[DFT (LDA)] Bi₃SbS₃Te₃ (space group R3m), +2% uniaxial strain along [1-100], other dimensions held (remark: doubtful): harmonic average of the effective mass of holes over crystal directions = 0.193 m_e
[DFT-r2SCAN] stishovite (SiO₂) (space group P4₂/mnm), +6.75% shear strain between [001] and [110]: harmonic average of the effective mass of holes over crystal directions = 1.231 m_e